Ni2Al5 intermetallic (space group C2/m), (100)-oriented surface, 13.3 Å film / DFT (PBEsol) / surface energy: 1.2 J/m2
ordered Sn0.375Si0.625 (space group P-43m) / r2SCAN meta-GGA / lattice constant a: 5.864 Å
NaSn5 intermetallic (space group P-42_1m), Sb replacing Sn (9-fold site), 1 in 20 / r2SCAN meta-GGA / lattice constant a: 6.376 Å / lattice constant c: 8.866 Å / mean distance from the doped site to its 9 nearest neighbours: 3.388 Å / change in volume per atom: -0.043 %
HfZr2SiO8 (space group I-4), Ga replacing Si, 1 in 4 / DFT (PBEsol) / lattice constant a: 4.964 Å / lattice constant c: 10.36 Å / mean distance from the doped site to its 4 nearest neighbours: 1.853 Å / change in volume per atom: 0.836 %
In2PSb (space group R-3m), (11-20) surface, 6.0 Å film / DFT (PBE) / surface energy: 0.5 J/m2
ordered GaP0.4As0.6 (space group Imm2) / PET-OMAD-S+D3(BJ) (machine-learned potential) (remark: without LO-TO splitting) / highest zone-center phonon: 372 cm-1
ordered Ge1.5Si1.5N4 (space group P-6), neutral N vacancy (next to 2 Ge and 1 Si), 28-atom cell, from the pure elements / PET-OMat-S (machine-learned potential) / formation energy: 2.8 eV
Sc2InN3 (space group I4/mmm), (110) surface, 6.8 Å film / DFT (PBEsol) / surface energy: 1.1 J/m2
ordered In0.75Ga0.25Se0.5S0.5 (space group P3m1), Br replacing S (site 2 of 2), 1 in 8 / PBE+D3(BJ) (remark: doubtful: the moment doesn't fit the electron count, so bands are partly filled on this k-mesh) / net spin moment of the cell: 0.556 μB / largest spin moment on one atom: 0.034 μB
NiFe intermetallic (space group R-3m), (10-10)-oriented surface, 5.8 Å film / DFT (PBEsol) / work function: 4.6 eV
TiSnS2Se2, Bi replacing Sn in a sheet, 16.7% Bi / r2SCAN meta-GGA / height between the outermost atoms: 3.091 Å / mean distance from the doped site to its 6 nearest neighbours: 2.796 Å / change in area per atom: 0.813 %
ordered Sn0.5Ge0.5Te(010) surface (space group Cm), 4.3 Å film / DFT (PBEsol) / surface energy: 0.3 J/m2
6H-ZnS, neutral Zn vacancy (site 2 of 3), 36-atom cell / PBE+D4 (remark: doubtful) / net spin moment of the cell: 0.126 μB / largest spin moment on one atom: 0.037 μB
Pt3CuAl4 (space group R3), Sn substituting for Al (next to 1 Cu and 6 Pt), 25% Sn / DFT (PBE) / density of states within about 0.4 eV of the Fermi level: 0.289 states/eV per atom
MgHgSeTe (space group R3m) / HSE06@PBE / theoretical smallest direct gap: 0.954 eV
PdNiSi2 (palladium nickel silicide) (space group Pmn2_1), (010)-oriented surface, 10.7 Å film / DFT (PBE) / work function: 4.7 eV
NbMoN2 (niobium molybdenum nitride) (space group P-3m1), Mn replacing Mo, 1 in 8 / DFT (PBEsol) / lattice constant a: 2.926 Å / lattice constant c: 10.91 Å / mean distance from the doped site to its 6 nearest neighbours: 2.207 Å / change in volume per atom: -0.304 %
Ba2SrTi3O9 (barium strontium titanium oxide) (space group P-3m1) / r2SCAN meta-GGA (remark: doubtful: the cell and its end members may not have kept one structure) / energy of mixing from BaTiO3 and SrTiO3 in the Pm-3m structure: 4.656 meV/atom
Zn6WTeN8 (space group Pm) / DFT (PBEsol) / density: 6.877 g/cm³ / mean distance to the nearest neighbour: 1.956 Å / lattice constant a: 5.341 Å / lattice constant b: 6.528 Å / lattice constant c: 5.650 Å / β of the conventional cell: 90.06 °
VSnS4 (vanadium tin sulfide) (space group C2/m), two-dimensional crystal, 1 layer / rVV10 / magnetic moment: 0.1 μB/atom
Ge3SSeTe (space group P3m1), In replacing Ge (next to 3 S), 1 in 12 / DFT-LDA / theoretical gap between filled and empty levels: 0.000 eV
ordered Mg0.5Cd0.5S (space group P3m1) / DFT-LDA / volume: 23 Å³/atom
InAs (indium arsenide), (001)-oriented slab, about 14 Å thick, with P for the outermost As / DFT (PBE) / mean distance to the nearest neighbour: 2.765 Å / height between the outermost atoms: 11.40 Å / distance from a replaced site to the nearest atom of the rest of the film: 2.690 Å
NaAu2 intermetallic (space group Fd-3m), Hf replacing Na, 1 in 8 / DFT (PBEsol) / density of states within about 0.4 eV of the Fermi level: 0.361 states/eV per atom